IrAl₃ intermetallic (space group P6₃/mmc) (Na₃As-type, uniaxial tension along [0001], other stress components relaxed) was studied in RPBE, where its σ_true (tension, ε = 13.8%) equals 22.2 GPa, its σ_true (tension, ε = 15%) equals 22.0 GPa, its σ_true (tension, ε = 16.2%) equals 21.6 GPa and its σ_true (tension, ε = 17.5%) equals 21.0 GPa.
the Ge dangling bond backed by Si_2Ge, with added O, in the interface region of SiO₂ on a strain-relaxed Si₀.₅Ge₀.₅(001) substrate (0.9 angstroms inside the Si₀.₅Ge₀.₅ from interface 1) was studied in HSE06 (remark: one site in one model; the passivant also bonds to other atoms; its rebonding leaves an atom further out short of a bond), where its integrated spin density in charge state -1 equals 0.00 μB, its distance from the O atom to its nearest bonded neighbor, Si, in the -1 charge state equals 1.635 Å and its IAO charge on the oxygen atom (q = -1) equals -0.85 e.
mixed H/Cl-terminated Ge(100)-(2×1), made from the one-H-per-dimer-atom surface by replacing 6.3 H per nm² with Cl (cell area 1.28 nm²) was studied in r2SCAN+rVV10 (remark: from a provisional projection), where its ⟨ICOHP⟩ of intact Ge–Ge back bonds, before modification, surface Ge sites taking up 1 added Cl equals -5.08 eV and its back-bond strength as mean ICOHP after modification, intact Ge–Ge bonds of surface Ge bonded to 1 added Cl equals -4.99 eV.
the gas-phase dissociative electron attachment e⁻ + SbH2(NHtBu) → SbH2⁻ + NHtBu was studied in CCSD(T)//ωB97X-D3(BJ) (remark: not checked against measurements), where its thermodynamic threshold (T = 0 K) equals 1.03 eV.
A H interstitial defect next to Mg replacing Hf in HZO (space group Pc) (total magnetic moment 1 μB for q = 0 and 0 μB for q = -1, metastable configuration at q = -1) was studied in HSE06 (remark: one charge is never the lowest (negative U)), where its ΔQ in the one-dimensional configuration coordinate diagram (0/-1) equals 2.76 amu^½ Å and its largest atom displacement on changing charge state, 0/-1 equals 0.18 Å.
Within ωB97M-V//r2SCAN+rVV10, the ligand transfer F* + SiCl(CH3)3 → Cl* + SiF(CH3)3, which hands Cl to a top Al atom (originally bonded to 2 O and 2 F) on amorphous Al₂O₃ film surface carrying 7.2 fluorine atoms per nm² (cell area 1.11 nm²) (remark: not checked against measurements; one patch of a glass that a learned potential made; the surface is metastable, as it has a lower form) is found to have a reactant adsorption energy before reaction (negative means binding) of -0.87 eV, an overall reaction energy, separated reactants to separated products of -0.17 eV, a reaction energy with products still adsorbed, relative to the separated reactants of -0.63 eV and a desorption energy of the volatile product of 0.45 eV.
The band of the skeletal bend at N bonded to two C and two Ir (mixed with the antisymmetric Ir-N stretch of N bonded to two C and two Ir; skeletal bend at Ir bonded to 9 Ir and N; the lower in wavenumber of 2 such; one mode per cell) at the reacting site after the step SiMe3* → SiMe2* + Me* (earlier: SiMe3(NMe2) dissociates at its bond to NMe2) on clean Ir(111) (simulation cell of 1.0 nm²) was studied in rev-vdW-DF2 (remark: such values missed their lab check in r2SCAN+rVV10; the product may have lower forms), where its ω_harm equals 420 cm-1.
Within rev-vdW-DF2, the reaction Al(CH3)(Cp)* → Al(Cp)* + CH3* on Al-terminated D023-ZrAl3(110) (remark: this method missed its lab check) is found to have an intrinsic activation energy of the surface step, from the adsorbed reactant of 0.04 eV.
Li replacing Al next to Ge replacing Al in wurtzite aluminum nitride (space group P6₃mc) (charge +1, spin 1, about C1 symmetry, nucleus: Al with 4 N at 1.86 to 1.89 Å, 1.89 Å from the atom with the most spin) was studied in PBEsol on HSE06 geometries (remark: the ground state is unsure; the isotropic part lacks core polarization), where its ²⁷Al Fermi contact coupling A_iso equals -11.0 MHz and its ²⁷Al anisotropic hyperfine constant b (A∥ = a + 2b) equals 0.34 MHz.
Within r2SCAN+rVV10, a neutral In atom on Ge's site in H-covered Ge(001)-2×1 (1.28 nm² cell) (remark: this method missed its lab check) is found to have an E(layer 6) − E(layer 9) of 0.00 eV and a segregation energy from the 9th atomic layer to the surface layer, with the displaced H of that site given off as ½ H₂, negative if favorable of -0.14 eV.
an interstitial Sr in PSG, P/Si = 0.125 (E_F = E_CBM − E_g/2) was studied in DD-PBE0 on r2SCAN geometries (remark: not checked against measurements; the glass is a bond-switching model), where its most stable charge state equals 2 e.
A substitutional S dopant next to a substitutional Ge dopant in diamond cubic silicon (space group Fd-3m) (net magnetization 1 μB (q = +1), 0 μB (q = 0)) was studied in r2SCAN + one-dimensional multiphonon theory with HSE06 coupling (remark: other routes probably dominate; such values missed their lab check badly, and real capture can be far faster), where its direct multiphonon electron capture cross-section at room temperature, charge state +1 equals 1.1e-15 cm².
the aqueous oxidation of the Si-Ge bond of SiH2(GeH3)-GeH3 (a cluster model of SiGe) by Cl2 (3 further explicit waters, etchant at 1 mol/L, one-step oxidation) was studied in r2SCAN-D4/SMD//B3LYP-D4 (remark: this method missed its lab check; ωB97M-V's barriers for Ge and SiGe are far above those from measured etch rates), where its overall free-energy barrier ΔG‡ (25 °C, largest climb from the reactants or any earlier minimum) equals 68.4 kJ/mol and its log10 of the reaction rate per bond in 1/s from the Eyring equation at 25 °C with 1 M etchant equals 0.8.
Within rev-vdW-DF2//r2SCAN+rVV10, the reaction La(OCH3)3* → La vacancy + La(OCH3)3(g) at a top La atom (originally bonded to 8 Cl) on LaCl₃(10-10) surface (cell area 1.96 nm²) (remark: not checked against measurements; a state may be metastable) is found to have an etch product desorption energy of 4.58 eV.
An O atom (neighbours Ga at 1.78 Å (which has 4 O), In at 2.12 Å (5 O), In at 2.12 Å (6 O); 2.34 Å from the defect) at interstitial H (charge -1; as H on metal; nearest metals Ga at 1.6 Å, In at 2.3 Å, Zn at 2.7 Å, In at 2.8 Å and In at 3.3 Å) in amorphous phase of In-Ga-Zn-O with 3:2:1 cation stoichiometry was studied in r2SCAN ΔSCF (remark: not checked against measurements; a learned potential made the glass; usually not the lowest form at this charge; without the cell's charged background, about 0.2 eV higher per unit of positive charge), where its XPS chemical shift ΔE_b of the O 1s level relative to its mean in the defect-free film equals 0.08 eV.
One H2O molecule in amorphous Na2Si2O5 (at one cell's lowest site, centred 0.79 Å from the nearest atom of the undisturbed glass, closest contact H to O 1.51 Å) was studied in r2SCAN on r2SCAN+rVV10 geometries (remark: not checked against measurements; a learned potential made the glass; bonds of the glass change; for the intact gas, which may also react with the glass), where its incorporation energy E_inc (free-gas reference, negative means bound) equals -0.96 eV.